Simulation summary

When Sr3La2YTe6 (C2/m) is calculated with r2SCAN+rVV10, the elastic constant (C11) is 115 GPa, the elastic constant (C12) is 13.4 GPa, the elastic constant (C13) is 18.1 GPa, the elastic constant (C22) is 82.8 GPa, the elastic constant (C23) is 49.3 GPa and the elastic constant (C33) is 78.1 GPa. We ran r2SCAN meta-GGA on La4IrPd (P21/m) (remark: elastically unstable) and found that its elastic constant (C44) is 16.8 GPa, its elastic constant (C55) is 21.6 GPa, its elastic constant (C66) is -3.8 GPa, its elastic constant (C15) is -10.1 GPa, its elastic constant (C25) is -1.7 GPa and its elastic constant (C35) is -0.8 GPa. We ran r2SCAN meta-GGA on tetragonal HfPt9Ga2 (P4/mmm) and found that its elastic constant (C11) is 327 GPa, its elastic constant (C12) is 196 GPa, its elastic constant (C13) is 196 GPa, its elastic constant (C33) is 327 GPa, its elastic constant (C44) is 96.2 GPa and its elastic constant (C66) is 100 GPa. When triclinic Ag4Hg3Sn2Se9 (P1) is calculated with r2SCAN+rVV10, the elastic constant (C44) is 8.4 GPa, the elastic constant (C55) is 8.9 GPa, the elastic constant (C66) is 12.7 GPa, the elastic constant (C14) is -0.8 GPa, the elastic constant (C15) is -3.9 GPa and the elastic constant (C16) is 2.0 GPa.